Simulation summary

- amorphous SiO2 with 4.1 OH groups/nm², C atom (in a molecule with no bond to the surface; bonded to 3 H and C) of intact adsorbed butanal, surface coverage 0.69 nm⁻²: HSE06 ΔSCF on r²SCAN+rVV10 geometries (remark: not checked against measurements; one small patch, and a learned potential made the glass; the surface is metastable, as it has a lower form; at best metastable, as a reacted form is lower) core-level C 1s binding-energy shift (relative to C bonded to 3 H and C in gaseous butanal) -0.88 eV
- hydroxylated (-111) surface of monoclinic HfO2 with 2.3 terminal and 2.3 bridging OH groups per nm², C atom (in C7H9Ru; bonded to 3 H and C) of the adsorbed product of the step O-H* + Ru(EtCp)(dmpd) → O-Ru(EtCp)* + Hdmpd (dmpd = 2,4-dimethylpentadienyl), surface coverage 0.76 nm⁻²: PBEsol ΔSCF on r²SCAN+rVV10 geometries (remark: not checked against measurements; the product may have lower forms) core-level C 1s binding-energy shift (relative to C bonded to 3 H and C in gaseous Ru(EtCp)(dmpd), 1.52 Å from its heavy neighbour) -0.52 eV
- bare Ru(0001) surface, C atom (bonded to 2 O and C) of intact adsorbed tBuCOOH, surface coverage 0.99 nm⁻²: RPBE ΔSCF on r²SCAN+rVV10 geometries (remark: not checked against measurements) core-level C 1s binding-energy shift (relative to C bonded to 2 O and C in gaseous tBuCOOH, after adding the adsorbate-free surface's work function) -2.26 eV
- α-Al2O3 (R-3c), C on O's site, charge +2, atom: C with 2 O at 1.54 to 1.60 Å and 3 Al at 2.02 to 2.14 Å, part of the defect: r²SCAN ΔSCF (remark: such values missed their lab check; less sure, as charge may have moved towards the hole) C 1s XPS chemical shift vs. C on the Al site (q = +1) -5.07 eV, final-state relaxation contribution to the C 1s BE shift (reference: C on the Al sublattice at charge +1) -0.39 eV
- Mo(110), with half a layer of O in threefold hollows (2×1), C atom (in C3H7Cl2Si; bonded to 2 H and 2 C) of reacted Si(nPr)Cl3 (split into C3H7Cl2Si (on O) and Cl (on Mo)), coverage 0.89 per nm²: RPBE ΔSCF on r²SCAN+rVV10 geometries (remark: not checked against measurements; other products may be lower) core-level C 1s binding-energy shift (relative to C bonded to 2 H and 2 C in gaseous Si(nPr)Cl3, after adding the adsorbate-free surface's work function) -1.36 eV